| Crystal | Symmetry | System | Theory | Remark | Result |
|---|---|---|---|---|---|
| Pb2Zn3Se3Te2 | R3m, no. 160 | at 1 GPa | DFT (PBEsol) | - | conduction-band effective mass 0.55 m0 |
| HfZrSTeSe2 | Pm, no. 6 | -2.25% biaxial strain in the (100) plane | r2SCAN+D3(BJ) | - | unit cell dimension a 6.429 Å; b lattice parameter 3.701 Å; c lattice constant 6.413 Å; volumetric mass density 6.393 g cm⁻³; mean distance to the closest neighbouring atom 2.620 Å; minimum first-shell coordination distance d_min of Te 2.872 Å |
| BGa3Al3Sb7 | R3m, no. 160 | - | vdW-DF2 | doubtful: it includes the strain energy of another functional's geometry | formation energy per atom -0.04 eV atom⁻¹ |
| Ba3RuSb2O6 | P-3m1, no. 164 | - | PBEsol+SOC | - | electronic density of states near the Fermi level (within about 0.4 eV) 0.374 states/eV per atom |
| HfZrNiCo | F-43m | - | MACE-MPA-0 (machine-learned potential) | - | formation energy per atom -0.35 eV atom⁻¹ |
| Cu2ZnGeTe4 | Aem2, no. 39 | - | DFT (r2SCAN) | - | electronic density of states near the Fermi level (within about 0.4 eV) 0.123 states/eV per atom; total energy with respect to the I-42m-ordered phase 2.079 meV atom⁻¹ |
| C14H8S6 | P21/c | at 3 GPa | rVV10 | - | conduction-band effective mass 1.69 m0 |
| CuNiO2 | I4122, no. 98 | +1% biaxial strain in the (100) plane | DFT-LDA | - | electronic density of states near the Fermi level (within about 0.2 eV) 0.681 states/eV per atom |